When a Zn atom (bonded to 4 O; 3.39 Å from the defect) at an O vacancy holding two H (charge +2; as one H on metal and a hydroxyl; the missing O was bonded to 2 Ga and 1 Zn; nearest metals Zn at 1.7 Å, Ga at 1.8 Å, Ga at 3.1 Å, Ga at 3.3 Å and Ga at 3.3 Å) in amorphous Ga-Zn oxide (Ga:Zn = 2:1) is calculated with r2SCAN (remark: such values missed their lab check; a learned potential made the glass; includes a lasting rearrangement of the glass), the ⁶⁷Zn NMR quadrupolar coupling parameter C_Q is 27.9 MHz and the quadrupolar asymmetry is 0.63. When potassium replacing aluminum in aluminium nitride (charge -1, spin 1/2, about Cs symmetry, nucleus: Al with 4 N at 1.86 to 1.89 Å, 1.88 Å from the atom with the most spin, mean of 2 alike) is calculated with r2SCAN on HSE06 geometries, the ²⁷Al CQ is -4.56 MHz and the integrated spin magnetization in the atom's Voronoi volume is -0.005 electrons. When surface reaction Al(CH₃O)I* → AlI* + CH₃O* over Al-terminated D0_23-ZrAl₃(110) is calculated with optB88-vdW//rev-vdW-DF2 (remark: the same calculation in rev-vdW-DF2 missed its lab check), the barrier height from the adsorbed reactant to the transition state is 0.71 eV. We ran HSE06 on a defect pair of interstitial nitrogen and zirconium replacing hafnium in monoclinic hafnium(IV) oxide (charge 0, spin 1/2, about C1 symmetry, nucleus: Hf with 7 O at 2.07 to 2.29 Å and 1 N at 2.21 Å, 2.21 Å from the atom with the most spin) (remark: this charge is never the stable one; the isotropic part lacks core polarization) and found that its ¹⁷⁷Hf isotropic hyperfine parameter a_iso is -11.9 MHz and its axial part (A∥ − A_iso)/2 of the ¹⁷⁷Hf hyperfine tensor is -0.20 MHz. When an O atom (bonded to 1 In and 2 Ga at 1.88 to 2.26 Å) (the higher in coupling of 2 such) in amorphous In-Ga mixed oxide with a molar In-to-Ga ratio of 1:1 (defect-free, quenched sample 5) is calculated with HSE06 on r2SCAN geometries (remark: such values missed their lab check; a learned potential made the glass), the ¹⁷O QCC (C_Q) is 5.34 MHz. When h-BN-like AlN with 6.25% Si and 2.08% compensating vacancies on the cation sublattice, constrained to be planar (clamped to the wurtzite phase's (0001) plane at +3% biaxial strain, one quasi-random Al44Si3N48 cell) is calculated with PBEsol (remark: not checked against measurements), the energy relative to the wz film is 176.2 meV per formula unit. We ran rev-vdW-DF2 on r2SCAN+rVV10 geometries on one Kr atom in TiSi₂O₆ in non-crystalline form (at one cell's lowest site, centred 3.21 Å from the nearest atom of the undisturbed glass, closest contact Kr to O 3.25 Å) (remark: not checked against measurements; a learned potential made the glass) and found that its E_sol (vs. free gas, < 0 if bound) is -0.26 eV. When zinc diffusion via vacancies in nickel disilicide (space group #225) (on Si's site, paired with a vacancy of Si) is calculated with r2SCAN (remark: not checked against measurements; an upper bound; activation energies built on it missed their lab check), the 3D migration barrier is 1.43 eV and the maximum saddle-point energy of the dopant-moving jumps, with the lowest dopant–vacancy pair as zero is 1.03 eV.